DFT results

| Compound | Space group | Case | Method | Remark | Result |
|---|---|---|---|---|---|
| tin difluoride | P4_12_12 | initialized in the P41212 phase | PBE | doubtful | lattice parameter c 8.465 angstrom; mean nearest-neighbour distance 2.136 angstrom; minimum Sn–neighbor distance d_min 2.136 angstrom |
| TiWPtCu intermetallic | P4mm | - | LDA (VWN) | - | DOS near EF (about ±0.2 eV) 1.104 states/eV per atom; ⟨vF⟩ 2.005 10⁵ m/s |